crystal; case; theory; remark; alloy formation energy referenced to the corresponding Sn2SSe3 and Ge2SSe3 sheets [meV/atom]
SnGe3S2Se6; 2D sheet; r²SCAN; doubtful: it includes the strain energy of another functional's geometry; 12.70